We ran TASK on an O vacancy near the interface of amorphous SiO2 on amorphous InGaZnO4 (3.3 Å into the amorphous InGaZnO4 from interface 1, at a site bonded to 1 Ga + 1 In + 2 Zn) (remark: one site in one model; one charge is only metastable; the glass itself may hold the carrier; includes a wider rearrangement of the stack; not converged with the cell's size; a lower structure may be missing; the same calculation in HSE06 missed its lab check) and found that its (+2/+1) charge transition level above the VBM of amorphous InGaZnO₄ is 2.51 eV. When a Ga vacancy with added H near the interface of amorphous Al2O3 on amorphous InGaZnO4 (2.2 Å into the amorphous InGaZnO4 from interface 1) is calculated with HSE06 (remark: one site in one model; a metastable level; the glass itself may hold the carrier; the passivant doesn't stay bonded at the defect; includes a wider rearrangement of the stack; an unsure charge correction; its depth differs with its charge; this method missed its lab check), the (+4/+3) charge transition level above the VBM of amorphous InGaZnO₄ is 1.97 eV and the (0/-1) charge transition level above the VBM of amorphous InGaZnO₄ is 2.28 eV.